The etch step (*Ge)(*GeH)2Ge• + CCl4(g) → (*Ge)(*GeH)2GeCl + CCl3(g) (the dangling bond taking Cl from CCl4) on Ge(110), with one H on each top Ge atom (1.36 nm² cell) was studied in r2SCAN+rVV10, where its change in the cell's outward dipole (at the transition state, from the surface before the step) equals -0.10 e Å, its Hirshfeld charge of the reacting Ge atom (at the transition state) equals 0.02 e, its Hirshfeld charge of the reacting C atom (at the transition state) equals 0.10 e, its Hirshfeld charge of the reacting Cl atom (at the transition state) equals -0.04 e and its change in the cell's outward dipole (after the step, with any gaseous product gone, from the surface before the step) equals -0.15 e Å.